Within GGA-PBE, KLuSeTe (space group Pmm2, No. 25) is found to have a calculated smallest direct gap of 1.803 eV.
Within HSE, a 2D sheet of Sb2S3 (-1% in-plane biaxial strain) is found to have a calculated smallest direct gap of 1.364 eV.
Cd3MgS2Se2 (space group Cmm2, No. 35) was studied in LDA (VWN), where its calculated smallest direct gap equals 1.042 eV.
Within r²SCAN, LaHO2 (space group P21/m) is found to have a calculated smallest direct gap of 4.596 eV.
A 2D sheet of PbBr2 (+2.4% in-plane biaxial strain) was studied in HSE06@PBE, where its calculated smallest direct gap equals 4.041 eV.
Within PBE0@PBE, α-CdSO4 (space group Pmn21) is found to have a calculated smallest direct gap of 5.899 eV.
Within AM05, ZrSi2O6 (space group C2, No. 5) (using the GeSi2O6 cell parameters) is found to have a calculated smallest direct gap of 5.379 eV.
rhombohedral LaOF (space group R-3m, No. 166) was studied in HSE03, where its calculated smallest direct gap equals 5.650 eV.